Calculations on the magnesium-zirconium pair (Mg(Al)–Zr(Al)) in 2H-aluminum nitride (charge +1, spin 1/2, about Cs symmetry, nucleus: Al with 4 N at 1.87 to 1.91 Å, 1.91 Å from the atom with the most spin, mean of 2 alike) with hybrid DFT (HSE06) (remark: the isotropic part lacks core polarization) yield an a_iso(²⁷Al) of -26.6 MHz and a ²⁷Al dipolar hyperfine coupling b (A∥ = a_iso + 2b) of 1.05 MHz. Calculations on the nitrogen-yttrium pair (N(O)–Y(Al)) in alpha-alumina [R3̄c] (charge 0, spin 1/2, about C1 symmetry, nucleus: Al with 5 O at 1.86 to 2.00 Å and 1 N at 1.88 Å, 1.88 Å from the atom with the most spin) with DD-PBE0 on HSE06 geometries (remark: the isotropic part lacks core polarization) yield an a_iso(²⁷Al) of -30.6 MHz and a ²⁷Al dipolar hyperfine coupling b (A∥ = a_iso + 2b) of 0.65 MHz.